Relaxed structures from a DFT study of B on Si's site next to interstitial C in SiC (P63mc)

They can include metastable forms and reference structures, such as a clean host or a free molecule. Learned potentials proposed many of the starting structures, and made any amorphous part.

A periodic cell (BC201Si199, charge -1), relaxed in HSE06:
401
Lattice="15.3638 0 0 -7.6819 13.3055 0 0 0 20.1123" pbc="T T T"
Si 9.217 0.002 0.002
Si 12.291 0.001 -0.002
Si 7.679 2.662 0.003
Si 10.752 2.663 0.003
Si -0.001 5.322 -0.002
Si 6.143 5.323 0
Si 9.215 5.324 0.006
Si 12.288 5.323 0.003
Si -4.611 7.985 0.003
Si -1.538 7.984 0.002
Si 1.536 7.984 0
Si 4.608 7.984 -0.002
Si 7.68 7.985 0
Si 0 10.645 0.001
Si 3.072 10.644 0
C 9.221 0.001 1.888
C 12.294 -0.001 1.883
C -1.534 2.66 1.882
C 1.541 2.658 1.877
C 4.615 2.66 1.879
C 7.686 2.66 1.89
C 10.757 2.662 1.888
C -3.072 5.32 1.888
C 0.002 5.321 1.883
C 3.077 5.32 1.882
C 6.148 5.321 1.886
C 9.22 5.321 1.892
C -4.606 7.98 1.89
C -1.535 7.981 1.888
C 1.54 7.982 1.885
C 4.612 7.982 1.885
C 7.685 7.982 1.886
C -6.141 10.641 1.879
C -3.069 10.641 1.883
C 0.004 10.642 1.887
C 3.076 10.642 1.885
C 6.149 10.642 1.882
C -7.677 13.303 1.877
C -4.603 13.302 1.875
C -1.531 13.304 1.883
Si 0.004 1.772 2.506
Si 3.08 1.77 2.504
Si 6.15 1.772 2.514
Si 9.225 1.774 2.523
Si 12.293 1.773 2.514
Si -1.535 4.434 2.514
Si 1.541 4.432 2.509
Si 4.612 4.432 2.513
Si 7.685 4.434 2.519
Si 10.758 4.433 2.523
Si -3.07 7.091 2.523
Si 0.004 7.095 2.513
Si 3.076 7.093 2.514
Si 6.148 7.095 2.516
Si 9.221 7.095 2.519
Si -4.605 9.755 2.514
Si -1.532 9.754 2.516
Si 1.541 9.755 2.517
Si 4.613 9.756 2.514
Si 7.686 9.756 2.513
Si -6.138 12.415 2.504
Si -3.066 12.415 2.509
Si 0.005 12.417 2.516
Si 3.076 12.416 2.513
Si 6.15 12.416 2.509
C 0.009 1.769 4.392
C 3.089 1.764 4.389
C 6.158 1.769 4.405
C 9.232 1.774 4.418
C 12.296 1.772 4.402
C -1.532 4.432 4.402
C 1.544 4.429 4.397
C 4.616 4.43 4.404
C 7.688 4.432 4.41
C 10.761 4.432 4.417
C -3.066 7.084 4.418
C 0.008 7.094 4.402
C 3.08 7.091 4.405
C 6.151 7.093 4.407
C 9.224 7.092 4.41
C -4.599 9.75 4.405
C -1.527 9.75 4.407
C 1.546 9.752 4.408
C 4.617 9.754 4.405
C 7.69 9.754 4.404
C -6.128 12.409 4.389
C -3.057 12.409 4.398
C 0.012 12.414 4.407
C 3.079 12.413 4.401
C 6.155 12.415 4.397
Si 1.554 2.649 5.008
Si -1.53 2.658 5.019
Si 4.619 2.654 5.024
Si 7.692 2.658 5.034
Si 0.007 5.319 5.019
Si 3.078 5.315 5.027
Si 6.15 5.318 5.03
Si 9.224 5.319 5.037
Si -4.601 7.976 5.034
Si -1.528 7.974 5.033
Si 1.544 7.977 5.03
Si 4.615 7.98 5.029
Si 7.688 7.981 5.03
Si -6.134 10.639 5.024
Si -3.062 10.637 5.027
Si 0.01 10.639 5.03
Si 3.082 10.642 5.03
Si 6.155 10.643 5.027
Si -7.663 13.297 5.008
Si -4.592 13.296 5.015
Si -1.524 13.3 5.027
Si 1.548 13.303 5.033
Si 4.616 13.301 5.019
Si 10.772 2.662 5.05
Si -3.065 5.307 5.05
C 1.566 2.64 6.876
C -1.519 2.651 6.894
C 4.625 2.652 6.907
C 7.696 2.658 6.918
C 10.783 2.666 6.947
C 0.008 5.316 6.895
C 3.08 5.312 6.911
C 6.151 5.318 6.915
C 9.225 5.319 6.922
C 12.301 5.295 6.947
C -4.599 7.972 6.918
C -1.527 7.97 6.918
C 1.545 7.973 6.917
C 4.616 7.979 6.914
C 7.688 7.981 6.915
C -6.13 10.635 6.907
C -3.057 10.633 6.911
C 0.013 10.637 6.916
C 3.086 10.642 6.917
C 6.158 10.644 6.911
C -7.649 13.29 6.876
C -4.582 13.29 6.893
C -1.518 13.298 6.911
C 1.553 13.304 6.918
C 4.619 13.302 6.895
Si 1.566 0.87 7.52
Si 4.626 0.878 7.538
Si 7.696 0.883 7.546
Si 13.861 0.873 7.488
Si 0.029 3.526 7.489
Si 3.085 3.533 7.544
Si 6.155 3.543 7.544
Si 1.538 6.19 7.541
Si 4.611 6.204 7.544
Si 7.685 6.207 7.547
Si -3.062 8.86 7.546
Si 0.008 8.86 7.546
Si 3.08 8.866 7.544
Si 6.151 8.872 7.544
Si 9.228 8.865 7.544
Si -4.593 11.521 7.538
Si -1.523 11.524 7.543
Si 1.549 11.529 7.546
Si 4.626 11.54 7.541
Si 7.701 11.528 7.544
Si 10.774 0.889 7.553
Si 9.232 3.545 7.556
Si 12.343 3.518 7.626
Si -1.529 6.192 7.553
Si 10.764 6.199 7.556
C 13.943 0.901 9.328
C 0.046 3.441 9.329
C 1.604 0.848 9.396
C 4.635 0.878 9.428
C 7.696 0.886 9.437
C 10.768 0.906 9.445
C 3.093 3.526 9.429
C 6.152 3.547 9.434
C 9.211 3.555 9.446
C -1.546 6.188 9.445
C 1.511 6.163 9.434
C 4.6 6.207 9.434
C 7.674 6.214 9.438
C 10.745 6.212 9.446
C -3.065 8.859 9.437
C 0.003 8.86 9.436
C 3.072 8.871 9.435
C 6.143 8.879 9.434
C 9.223 8.866 9.434
C -4.588 11.514 9.428
C -1.523 11.524 9.434
C 1.547 11.534 9.436
C 7.711 11.524 9.429
C 4.636 11.577 9.434
C 12.31 3.537 9.572
C -0.745 2.204 9.926
Si 0.042 0.038 10.043
Si 12.352 0.077 10.045
Si 1.524 2.606 10.043
Si 4.614 2.655 10.05
Si -0.037 5.231 10.045
Si 3.065 5.293 10.049
Si 6.166 10.666 10.049
Si -4.58 13.289 10.041
Si 9.235 0.006 10.06
Si 7.679 2.661 10.06
Si 10.733 2.673 10.096
Si 6.138 5.321 10.055
Si 9.207 5.329 10.064
Si 12.27 5.335 10.096
Si -4.611 7.986 10.06
Si -1.533 7.967 10.06
Si 1.531 7.958 10.053
Si 4.608 7.984 10.054
Si 7.679 7.991 10.055
Si -6.138 10.643 10.05
Si -3.061 10.634 10.055
Si 0.011 10.638 10.055
Si 3.092 10.661 10.053
Si -1.522 13.301 10.055
B 13.44 2.885 10.515
C 3.068 0.003 11.932
C 6.143 0 11.942
C 9.211 0.005 11.947
C 12.289 0.039 11.945
C 15.344 0.001 11.923
C 1.526 2.678 11.923
C 4.595 2.659 11.939
C 7.657 2.665 11.947
C -0.035 5.304 11.945
C 3.059 5.323 11.938
C 6.131 5.326 11.942
C -1.544 7.987 11.947
C 1.529 7.979 11.939
C 4.602 7.988 11.941
C 7.671 7.994 11.942
C 10.739 8.004 11.947
C -3.074 10.647 11.942
C 0 10.645 11.941
C -6.151 10.657 11.939
C 3.073 10.653 11.939
C 6.138 10.657 11.938
C 10.694 2.672 11.977
C 9.198 5.334 11.951
C 12.251 5.37 11.977
C 13.64 2.77 12.066
Si -0.087 1.824 12.394
Si 3.046 1.781 12.558
Si 6.126 1.775 12.569
Si 9.181 1.778 12.585
Si 12.209 1.797 12.641
Si 1.517 4.432 12.562
Si 4.592 4.434 12.565
Si 7.664 4.44 12.573
Si -1.597 4.496 12.641
Si 10.729 4.45 12.591
Si -3.095 7.127 12.585
Si -0.01 7.088 12.564
Si 3.066 7.094 12.565
Si 6.136 7.102 12.568
Si 9.205 7.109 12.573
Si -4.62 9.774 12.569
Si -1.538 9.76 12.57
Si 1.536 9.758 12.564
Si 4.608 9.764 12.564
Si 7.675 9.773 12.565
Si -6.165 12.439 12.558
Si -3.081 12.423 12.566
Si -0.004 12.419 12.57
Si 3.075 12.431 12.564
Si 6.139 12.437 12.562
C -0.034 1.794 14.399
C 3.055 1.779 14.453
C 6.13 1.777 14.464
C 9.196 1.777 14.477
C 12.253 1.772 14.513
C 1.521 4.444 14.459
C 4.598 4.438 14.46
C 7.67 4.439 14.467
C 10.741 4.443 14.482
C -1.553 4.47 14.513
C -3.087 7.114 14.477
C -0.008 7.102 14.462
C 3.066 7.099 14.459
C 6.138 7.101 14.462
C 9.209 7.105 14.467
C -4.619 9.769 14.464
C -1.542 9.763 14.463
C 1.532 9.76 14.459
C 4.603 9.762 14.459
C 7.674 9.766 14.46
C -6.159 12.432 14.453
C -3.082 12.424 14.46
C -0.008 12.421 14.463
C 3.064 12.422 14.461
C 6.131 12.427 14.459
Si -0.017 0.033 15.052
Si 3.059 0.008 15.073
Si 6.136 0.003 15.081
Si 9.209 0.002 15.086
Si 12.278 0 15.097
Si 1.499 2.659 15.052
Si 4.59 2.663 15.077
Si 7.664 2.665 15.089
Si 10.729 2.667 15.107
Si 13.816 2.668 15.073
Si -0.006 5.334 15.097
Si 3.059 5.323 15.078
Si 6.133 5.326 15.082
Si 9.204 5.33 15.091
Si 12.273 5.341 15.107
Si -1.543 7.99 15.086
Si 1.53 7.986 15.079
Si 4.601 7.988 15.079
Si 7.672 7.992 15.082
Si 10.742 7.997 15.089
Si -0.005 10.647 15.082
Si 3.067 10.648 15.079
Si -3.08 10.651 15.081
Si 6.138 10.656 15.078
Si 9.207 10.66 15.077
C 3.066 0.004 16.963
C 6.14 0.002 16.969
C 9.212 0.002 16.973
C 12.283 -0.001 16.981
C 15.355 0.01 16.954
C 1.523 2.664 16.954
C 4.6 2.664 16.966
C 7.671 2.666 16.975
C 10.739 2.668 16.988
C 13.818 2.667 16.97
C -0.003 5.33 16.981
C 3.066 5.326 16.967
C 6.137 5.326 16.97
C 9.208 5.329 16.977
C 12.278 5.332 16.988
C -1.541 7.988 16.973
C 1.532 7.986 16.969
C 4.603 7.987 16.968
C 7.675 7.989 16.97
C 10.746 7.99 16.975
C -3.077 10.648 16.969
C -0.004 10.647 16.97
C 3.068 10.647 16.969
C 6.139 10.649 16.967
C 9.211 10.651 16.966
Si 1.527 0.893 17.585
Si 4.602 0.89 17.593
Si 7.676 0.89 17.599
Si 10.748 0.89 17.604
Si 13.822 0.893 17.594
Si -0.007 3.55 17.594
Si 3.06 3.548 17.587
Si 6.135 3.551 17.598
Si 9.206 3.554 17.608
Si 12.284 3.553 17.603
Si -1.542 6.214 17.604
Si 1.533 6.213 17.601
Si 4.602 6.212 17.596
Si 7.673 6.215 17.6
Si 10.743 6.217 17.608
Si -3.078 8.874 17.599
Si -0.004 8.873 17.599
Si 3.068 8.873 17.596
Si 6.14 8.876 17.596
Si 9.21 8.878 17.598
Si -4.615 11.536 17.593
Si -1.54 11.534 17.597
Si 1.533 11.534 17.599
Si 4.604 11.533 17.601
Si 7.675 11.542 17.588
C 1.535 0.888 19.481
C 4.609 0.888 19.485
C 7.681 0.889 19.492
C 10.752 0.889 19.495
C 13.826 0.888 19.488
C -0.002 3.549 19.488
C 3.07 3.549 19.483
C 6.143 3.55 19.49
C 9.213 3.552 19.498
C 12.288 3.55 19.495
C -1.539 6.211 19.495
C 1.536 6.211 19.492
C 4.607 6.211 19.489
C 7.678 6.211 19.493
C 10.749 6.212 19.498
C -3.075 8.871 19.492
C -0.001 8.871 19.492
C 3.071 8.871 19.489
C 6.144 8.872 19.489
C 9.216 8.872 19.49
C -4.61 11.531 19.485
C -1.537 11.532 19.49
C 1.535 11.532 19.492
C 4.607 11.531 19.492
C 7.68 11.534 19.483
Si 0 0.001 20.105
Si 3.072 0.001 20.103
Si 6.145 0.001 20.11
Si -1.538 2.662 20.11
Si 1.535 2.661 20.105
Si 4.607 2.662 20.106
Si 3.072 5.322 20.109
Si -6.147 10.646 20.106
Si -3.074 10.645 20.11
Si 6.146 10.645 20.109

A periodic cell (BC201Si199, charge +1), relaxed in DD-r2SCAN (15.1% exact exchange):
401
Lattice="15.3472 0 0 -7.6736 13.291 0 0 0 20.0951" pbc="T T T"
Si 3.054 -0.001 0.015
Si 6.129 0.003 0.001
Si 4.592 2.662 0.003
Si 3.06 5.321 -0.001
Si 6.128 5.323 0
Si 4.595 7.981 -0.001
Si 7.665 7.984 0.003
Si 10.735 7.982 0.001
Si -6.146 10.647 0.015
Si -3.074 10.636 0.003
C 6.124 0.004 1.887
C 9.188 0.01 1.875
C 12.24 0.022 1.851
C 15.322 0.015 1.883
C 1.52 2.661 1.884
C 4.586 2.66 1.89
C 7.655 2.666 1.882
C 10.716 2.674 1.87
C 13.775 2.68 1.851
C -0.01 5.32 1.88
C 3.057 5.319 1.887
C 6.126 5.324 1.886
C 9.192 5.329 1.882
C 12.26 5.329 1.875
C -1.541 7.978 1.884
C 1.528 7.978 1.882
C 4.596 7.984 1.887
C 7.664 7.99 1.89
C 10.733 7.986 1.887
C -3.075 10.636 1.892
C -0.006 10.637 1.884
C 3.061 10.64 1.88
C 6.13 10.645 1.884
C -6.147 10.658 1.922
C -4.63 13.286 1.922
Si -0.045 1.805 2.452
Si 3.055 1.771 2.521
Si 6.125 1.776 2.513
Si 9.188 1.781 2.505
Si 12.244 1.792 2.486
Si -1.555 4.448 2.496
Si 1.521 4.432 2.51
Si 4.592 4.434 2.513
Si 7.66 4.438 2.511
Si 10.725 4.444 2.505
Si -3.078 7.097 2.509
Si -0.005 7.092 2.509
Si 3.062 7.093 2.512
Si 6.13 7.097 2.513
Si 9.198 7.099 2.513
Si -1.536 9.748 2.513
Si 1.53 9.75 2.509
Si -4.607 9.753 2.52
Si 4.596 9.758 2.51
Si 7.668 9.76 2.521
Si -3.076 12.405 2.52
Si -0.012 12.408 2.509
Si 3.044 12.413 2.496
Si 6.088 12.428 2.453
Si -6.18 12.429 2.565
C -0.12 1.794 4.331
C 6.06 12.498 4.331
C 3.053 1.748 4.415
C 6.126 1.772 4.405
C 9.186 1.779 4.397
C 12.23 1.8 4.381
C 1.516 4.401 4.403
C 4.594 4.428 4.404
C 7.662 4.437 4.402
C 10.726 4.446 4.397
C -1.558 4.459 4.388
C -3.071 7.094 4.401
C 0.003 7.085 4.4
C 3.069 7.089 4.403
C 6.136 7.098 4.404
C 9.202 7.1 4.405
C -4.584 9.738 4.411
C -1.524 9.741 4.404
C 1.54 9.746 4.4
C 4.621 9.778 4.403
C 7.687 9.773 4.415
C -3.052 12.392 4.411
C -0.006 12.403 4.401
C 3.033 12.411 4.388
B 14.822 0.304 4.604
C -6.117 12.392 4.597
Si 6.152 0.001 5.03
Si 9.19 0.007 5.02
Si 12.204 0.033 4.994
Si 1.496 2.615 5.016
Si 4.596 2.659 5.029
Si 7.66 2.665 5.024
Si 10.71 2.677 5.015
Si 13.747 2.706 4.994
Si -0.008 5.313 5.019
Si 3.059 5.308 5.022
Si 6.131 5.321 5.024
Si 9.195 5.325 5.024
Si 12.262 5.329 5.02
Si -1.529 7.969 5.024
Si 1.536 7.974 5.023
Si 4.606 7.989 5.022
Si 7.669 7.981 5.029
Si 10.748 7.963 5.03
Si -3.048 10.621 5.035
Si 0.007 10.631 5.024
Si 3.068 10.641 5.019
Si 6.158 10.688 5.016
Si 3.154 0.002 5.087
Si 9.249 10.559 5.087
C -7.158 12.993 5.425
C -7.497 13.189 6.844
C 9.222 0 6.904
C -1.523 2.648 6.876
C 1.533 2.626 6.904
C 4.61 2.653 6.912
C 7.675 2.658 6.908
C 10.743 2.658 6.9
C -3.063 5.305 6.904
C 0.005 5.305 6.903
C 3.069 5.31 6.905
C 6.139 5.317 6.907
C 9.209 5.315 6.908
C -4.588 7.955 6.913
C -1.524 7.965 6.908
C 1.541 7.971 6.906
C 4.61 7.979 6.905
C 7.681 7.973 6.912
C -6.095 10.582 6.947
C -3.046 10.619 6.916
C 0.014 10.629 6.908
C 3.082 10.634 6.903
C 6.166 10.651 6.904
C -4.538 13.278 6.947
C -1.509 13.287 6.913
C 4.619 13.286 6.876
Si 7.692 0.887 7.54
Si 10.755 0.888 7.529
Si 13.85 0.864 7.46
Si 0.007 3.534 7.529
Si 3.074 3.539 7.534
Si 6.143 3.546 7.539
Si 9.21 3.544 7.537
Si 12.282 3.533 7.529
Si -1.528 6.192 7.536
Si 1.537 6.198 7.535
Si 4.606 6.202 7.535
Si 7.674 6.198 7.539
Si 10.752 6.186 7.54
Si -3.054 8.845 7.544
Si 0.009 8.855 7.538
Si 3.074 8.861 7.535
Si 6.146 8.859 7.534
Si -1.513 11.513 7.544
Si 1.547 11.518 7.536
Si 4.616 11.519 7.529
Si 1.633 0.879 7.577
Si 4.652 0.888 7.562
Si 9.231 8.819 7.562
Si 7.729 11.437 7.577
Si -4.564 11.496 7.565
C 1.558 0.877 9.44
C 4.625 0.884 9.443
C 7.687 0.884 9.428
C 10.76 0.882 9.417
C 13.852 0.864 9.369
C 0.01 3.537 9.417
C 3.076 3.539 9.424
C 6.145 3.543 9.428
C 9.215 3.54 9.425
C 12.29 3.532 9.417
C -1.528 6.195 9.424
C 1.54 6.198 9.424
C 4.608 6.2 9.424
C 7.678 6.198 9.428
C 10.751 6.192 9.428
C 9.22 8.844 9.443
C -3.06 8.852 9.432
C 0.007 8.857 9.426
C 3.076 8.859 9.424
C 6.147 8.858 9.424
C -4.587 11.509 9.444
C -1.523 11.515 9.432
C 1.545 11.517 9.424
C 4.616 11.514 9.417
C 7.693 11.503 9.44
Si -1.52 2.644 10.026
Si 7.681 2.656 10.05
Si 10.752 2.653 10.043
Si -3.06 5.306 10.046
Si 0.007 5.311 10.045
Si 3.074 5.314 10.047
Si 9.214 5.311 10.05
Si 1.541 7.971 10.047
Si 4.609 7.972 10.047
Si 3.077 10.63 10.045
Si -7.654 13.28 10.048
Si 1.548 13.288 10.046
Si 4.624 13.285 10.026
Si 1.544 2.659 10.053
Si 4.614 2.658 10.055
Si 6.143 5.314 10.05
Si -4.591 7.961 10.058
Si -1.525 7.967 10.05
Si 7.678 7.966 10.055
Si -6.118 10.616 10.065
Si -3.052 10.623 10.059
Si 0.011 10.628 10.05
Si 6.143 10.624 10.053
Si -4.579 13.282 10.065
Si -1.516 13.287 10.058
C 12.291 -0.001 11.914
C -1.527 2.647 11.914
C 1.541 2.655 11.932
C 4.609 2.657 11.936
C 7.677 2.657 11.932
C 10.748 2.655 11.926
C -3.064 5.31 11.928
C 0.005 5.311 11.928
C 3.074 5.313 11.93
C 6.142 5.315 11.933
C 9.211 5.314 11.932
C -4.597 7.969 11.938
C -1.528 7.97 11.932
C 1.54 7.972 11.93
C 4.609 7.973 11.93
C 7.677 7.971 11.936
C -6.13 10.627 11.941
C -3.06 10.628 11.939
C 0.007 10.63 11.932
C 3.077 10.631 11.928
C 6.145 10.63 11.932
C -7.665 13.286 11.926
C -4.594 13.287 11.94
C -1.526 13.288 11.938
C 1.543 13.289 11.928
Si 0.005 1.768 12.557
Si 3.076 1.771 12.565
Si 6.144 1.771 12.564
Si 9.213 1.771 12.557
Si 12.283 1.769 12.551
Si -1.53 4.423 12.552
Si 1.539 4.428 12.56
Si 4.608 4.429 12.564
Si 7.676 4.429 12.562
Si 10.746 4.428 12.557
Si -3.063 7.083 12.562
Si 0.005 7.084 12.56
Si 3.073 7.086 12.56
Si 6.141 7.086 12.564
Si 9.212 7.085 12.564
Si -4.595 9.741 12.568
Si -1.526 9.742 12.564
Si 1.541 9.744 12.56
Si 4.608 9.744 12.56
Si 7.678 9.742 12.565
Si -6.131 12.401 12.565
Si -3.059 12.4 12.568
Si 0.008 12.402 12.562
Si 3.078 12.404 12.552
Si 6.145 12.403 12.557
C 0.001 1.771 14.446
C 9.207 1.772 14.446
C 12.278 1.772 14.441
C -1.534 4.428 14.443
C 1.536 4.429 14.449
C 10.742 4.431 14.446
C 0.001 7.087 14.449
C 3.071 7.088 14.45
C 1.536 9.747 14.449
C 4.606 9.747 14.449
C 3.072 12.406 14.443
C 6.14 12.405 14.446
C 3.07 1.771 14.453
C 6.139 1.772 14.452
C 4.604 4.43 14.453
C 7.673 4.431 14.451
C -3.068 7.088 14.451
C 6.139 7.089 14.453
C 9.209 7.089 14.452
C -4.602 9.746 14.455
C -1.533 9.746 14.453
C 7.675 9.747 14.453
C -6.138 12.404 14.452
C -3.068 12.404 14.455
C 0.001 12.404 14.451
Si 0 0 15.069
Si 3.07 -0.001 15.074
Si 6.139 0 15.074
Si 9.209 0.001 15.066
Si 12.278 0.001 15.065
Si -1.536 2.658 15.065
Si 1.534 2.658 15.07
Si 4.604 2.658 15.074
Si 7.673 2.659 15.07
Si 10.742 2.659 15.063
Si -3.07 5.316 15.066
Si -0.001 5.315 15.067
Si 3.069 5.317 15.072
Si 6.138 5.317 15.073
Si 9.207 5.317 15.07
Si -4.604 7.974 15.074
Si -1.534 7.974 15.072
Si 1.535 7.974 15.07
Si 4.604 7.975 15.072
Si 7.674 7.975 15.074
Si -6.138 10.632 15.074
Si -3.068 10.632 15.076
Si 0.001 10.633 15.072
Si 3.07 10.634 15.067
Si 6.139 10.633 15.07
C 9.202 0.002 16.95
C 12.272 0.004 16.949
C 10.736 2.663 16.946
C 13.807 2.661 16.949
C 12.273 5.321 16.95
C 3.065 0.001 16.959
C 6.133 0.002 16.959
C 15.344 0.002 16.954
C 1.53 2.659 16.955
C 4.599 2.658 16.959
C 7.667 2.661 16.954
C -0.004 5.318 16.952
C 3.065 5.318 16.956
C 6.134 5.319 16.958
C 9.203 5.321 16.954
C -1.538 7.977 16.956
C 1.531 7.977 16.954
C 4.601 7.977 16.956
C 7.671 7.979 16.96
C 10.738 7.979 16.959
C -6.141 10.636 16.959
C -3.073 10.635 16.961
C -0.004 10.635 16.956
C 3.065 10.636 16.952
C 6.136 10.636 16.955
Si 1.531 0.888 17.583
Si 4.597 0.887 17.59
Si 7.667 0.889 17.581
Si 10.734 0.892 17.572
Si 13.807 0.889 17.575
Si -0.005 3.547 17.577
Si 3.064 3.547 17.583
Si 6.132 3.547 17.585
Si 9.2 3.549 17.578
Si 12.268 3.549 17.572
Si -1.54 6.205 17.58
Si 1.53 6.205 17.581
Si 4.599 6.206 17.584
Si 7.668 6.207 17.585
Si 10.737 6.207 17.581
Si -3.073 8.863 17.586
Si -0.004 8.863 17.582
Si 3.065 8.864 17.581
Si 6.134 8.864 17.583
Si 9.204 8.867 17.59
Si -4.608 11.521 17.589
Si -1.538 11.521 17.586
Si 1.53 11.522 17.58
Si 4.599 11.522 17.577
Si 7.67 11.521 17.583
C 1.527 0.889 19.477
C 4.589 0.886 19.487
C 7.66 0.892 19.472
C 10.725 0.897 19.459
C 13.802 0.892 19.466
C -0.01 3.548 19.468
C 3.06 3.548 19.475
C 6.126 3.549 19.476
C 9.192 3.554 19.468
C 12.259 3.554 19.459
C -1.543 6.206 19.471
C 1.527 6.206 19.472
C 4.594 6.208 19.476
C 7.663 6.212 19.476
C 10.731 6.211 19.472
C -3.076 8.865 19.477
C -0.006 8.864 19.473
C 3.062 8.866 19.472
C 6.131 8.867 19.475
C 9.2 8.874 19.487
C -4.611 11.523 19.485
C -1.542 11.522 19.477
C 1.527 11.525 19.471
C 4.596 11.526 19.468
C 7.667 11.524 19.477
Si 9.195 0.007 20.086
Si 12.256 0.013 20.069
Si 15.339 0.005 20.082
Si 1.525 2.663 20.088
Si 7.66 2.665 20.091
Si 10.725 2.669 20.081
Si 13.791 2.671 20.069
Si -0.009 5.321 20.089
Si 9.196 5.325 20.091
Si 12.265 5.325 20.086
Si -1.541 7.978 20.093
Si 1.528 7.979 20.092
Si -0.006 10.636 20.093
Si 3.061 10.638 20.089
Si 6.13 10.639 20.088
